Calculated properties

When C49 TiSi2 is calculated with MS-PBEl, the D(E) averaged from about 0.4 eV below to about 0.4 eV above EF is 0.269 states/eV per atom.